Calculated properties

rhombohedral YSc₅InN₇ (R3m), Y_Sc× (site 2 of 5), 42-atom supercell, referenced to the pure elements; r2SCAN+rVV10; defect formation enthalpy ΔH_f: 0.8 eV